[DFT-r2SCAN] CrCu5 intermetallic (space group C2/m): mean bond length between the Cu site and its 12 nearest neighbours = 2.578 Å
[DFT-PBEsol] CuCo5 intermetallic (space group C2/m): mean bond length between the Cu site and its 12 nearest neighbours = 2.479 Å
[DFT-PBEsol] Co4Ni3Cu intermetallic (space group P2/m): mean bond length between the Cu site and its 12 nearest neighbours = 2.469 Å
[DFT-PBEsol] CuPdTi2 intermetallic (space group Pm): mean bond length between the Cu site and its 12 nearest neighbours = 2.727 Å
[DFT-r2SCAN] Co2Cu2Ni3 intermetallic (space group Cm): mean bond length between the Cu site and its 12 nearest neighbours = 2.491 Å
[DFT-PBEsol] Co2PdCu2 intermetallic (space group C2/m): mean bond length between the Cu site and its 12 nearest neighbours = 2.555 Å
[DFT-PBEsol] Ru4CuRh3Co6 intermetallic (space group Pm): mean bond length between the Cu site and its 12 nearest neighbours = 2.607 Å